Simulation summary

DFT-r2SCAN predicts that the (100) surface plane of Y$_{5}$Ir$_{2}$O$_{12}$ (space group C2/m) (terminated by 2 Y over 2 O) has a moment within spheres of topmost atoms (Ir) of 0.57 μB. r²SCAN+U gives the (100) surface plane of Ca$_{4}$Mn$_{2}$O$_{7}$ (space group Cmce) (terminated by 2 O over 2 Ca) a moment within spheres of topmost atoms (Mn) of 3.09 μB. DFT-r2SCAN predicts that the (0001) surface plane of NiCoAsO$_{6}$ (space group P-31c) (terminated by a half-occupied layer of Ni over 3 O) has a moment within spheres of topmost atoms (Ni) of 1.52 μB and a moment within spheres of topmost atoms (Co) of 0.95 μB. r²SCAN+U gives the (10-10) surface plane of Na$_{14}$Mn$_{2}$O$_{9}$ (space group P-3) (terminated by Na over NaO) a moment within spheres of topmost atoms (Mn) of 3.81 μB. DFT-r2SCAN gives the (101) surface of Co5Ga6 (space group Immm) (ending in half a plane of Co over 2 Ga) a moment within spheres of topmost atoms (Co) of 1.80 μB. DFT-r2SCAN gives the (010) surface plane of Cr$_{2}$C (space group Pnnm) (terminated by Cr over C) a moment within spheres of topmost atoms (Cr) of 2.44 μB. DFT-r2SCAN gives the (010) surface plane of Rb$_{2}$Cu(H$_{2}$P$_{2}$O$_{7}$)$_{2}$·2H$_{2}$O (space group P-1) (terminated by a half-occupied layer of O over H) a moment within spheres of topmost atoms (Cu) of 0.74 μB. r²SCAN+U predicts that the (11-1) surface plane of Sr$_{4}$MoO$_{6}$ (space group C2/c) (terminated by Sr$_{2}$O$_{2}$ over Sr) has a moment within spheres of topmost atoms (Mo) of 1.02 μB. DFT-r2SCAN gives the (110) surface of Co2VGa (space group Fm-3m) (ending in Co2VGa over Co2VGa) a moment within spheres of topmost atoms (Co) of 1.13 μB. DFT-r2SCAN gives the (0001) surface plane of Fe$_{5}$Ge (space group P-3m1) (terminated by a half-occupied layer of Ge over Fe) a moment within spheres of topmost atoms (Fe) of 2.96 μB. DFT-r2SCAN predicts that the (110) surface plane of Mn$_{2}$SnS$_{4}$ (space group Cmmm) (terminated by a half-occupied layer of Mn over 2 S) has a moment within spheres of topmost atoms (Mn) of 4.00 μB. DFT-r2SCAN gives the (110) surface plane of Cu3Au-type TiZn$_{3}$ (terminated by a half-occupied layer of Zn over TiZn) a moment within spheres of topmost atoms (Ti) of 1.17 μB.